Simulation summary

Calculations on S interstitial migration in rhodium monosilicide [No. 62] (S kick-out mechanism on the Si sublattice, rate-limiting saddle for [010] diffusion, 3 Si and 4 Rh around S, host Si relaxed off-site) with r²SCAN yield a Bader charge on S of -1.28 e and a Bader atomic volume of sulfur of 15.5 Å3.
With PBE0-D3(BJ)//ωB97X-D3(BJ), we obtain for gaseous Pt(NH2)2F4 (remark: spin-contaminated; a species has a lower, rearranged form) a spin-splitting energy E(S = 1) − E(S = 0) of 6.8 kJ/mol.